Simulation summary

GGA-PBEsol predicts that L12 Ga3Sc (Pm-3m, No. 221) (crystal structure from r2SCAN) has a mean Fermi velocity v_F of 8.94 ×10⁵ m/s.